Calculated properties

Compound & Symmetry & Case & Functional & Remark & Result \\
\hline
cubic ordered MgTe$_{0.25}$Se$_{0.75}$ & Pm$\bar{3}$m & +1% biaxial strain in the (111) plane & mBEEF & - & E$_{strain}$ 1.730 meV atom⁻¹; mean in-plane stress σ$_∥$ (positive = tensile) 1.325 GPa \\
trigonal CdCl$_6$KSb & P312 & -3% biaxial strain in the (0001) plane & optPBE-vdW & without LO-TO splitting & ω$_{max}$(Γ) 246 cm⁻¹ \\
CdSnSeO6 & P312 & - & LDA+U & - & min. optical phonon freq. at Γ (imag. as negative) 102.5 cm⁻¹; mean electronic dielectric constant ε$_∞$ 4.513; n$_∞$ (orientational average) 2.124 \\
monoclinic CsF$_5$K$_2$Rb$_2$ & C2/m & - & r2SCAN+D3(BJ)-ATM & - & atomic volume 21.5 A^3/atom \\
monoclinic BiLiO$_2$ & C2/c & - & hybrid DFT (HSE06) & - & theoretical E$_{gap}$ 2.36 eV \\
B4 MgSe & - & -2.4% biaxial strain in the (10-10) plane & DFT (LDA) & - & E$_{strain}$ 5.826 meV atom⁻¹; mean in-plane stress σ$_∥$ (positive = tensile) -1.489 GPa \\
cubic ordered Hf$_{0.75}$Ti$_{0.25}$C & Pm$\bar{3}$m & - & DFT (r2SCAN) & - & formation energy -1.07 eV/atom \\
orthorhombic CuS$_3$ScSn & Cmc2$_1$ & - & hybrid DFT (HSE06) & - & theoretical E$_{gap}$ 2.01 eV \\
MgZn4SeTe4 & R3m & at 2 GPa & hybrid DFT (HSE06) & - & atomic volume 27.6 A^3/atom \\
Mg2Ga3AlO8 & R3m & -2.25% biaxial strain in the (0001) plane & HSE06+BSE & - & index of refraction at 589 nm (excitons included) 1.915 \\
tetragonal AlHf$_4$P & I422 & - & r2SCAN+D3(BJ) & - & theoretical E$_{gap}$ 0.00 eV \\
rhombohedral AlAs$_6$In$_6$Sb & R3m & - & PBEsol0 & - & atomic volume 27.6 A^3/atom \\
tetragonal BaFGeSc & P4/nmm & - & WC & - & theoretical E$_{gap}$ 0.55 eV \\
RbKCu2O2 & Amm2 & - & hybrid DFT (HSE06) & - & highest Γ-point phonon frequency of the simulation cell 619.7 cm⁻¹; mixing energy relative to KCuO and RbCuO in the Cmcm structure 5.635 meV atom⁻¹ \\
ScTaP2 & R-3m & - & MACE-MPA-0 (machine-learned potential) & - & min. optical phonon freq. at Γ (imag. as negative) 104.5 cm⁻¹ \\
AlB2-type B$_2$Sc & - & +1.6% biaxial strain in the (0001) plane, other dimensions held & PET-OMat-S (machine-learned potential) & - & min. optical phonon freq. at Γ (imag. as negative) 395.4 cm⁻¹ \\